Simulation summary

Si, interstitial K atom (Kᵢ), net charge +1 e by HSE => onsite force constant Φii of the potassium atom along any direction 13.5 eV/Å²